Q: What does DD-PBE0 on HSE06 geometries give for silver incorporated on the silicon sublattice in α-quartz silicon(IV) oxide (charge +1, spin 1, about C1 symmetry, nucleus: Si with 4 O at 1.59 to 1.70 Å, 1.7 Å from the atom with the most spin, mean of 2 alike) (remark: a lower, rearranged state exists; may be spin-contaminated)?
A: The net spin on the atom (in its Voronoi cell) is -0.007 electrons.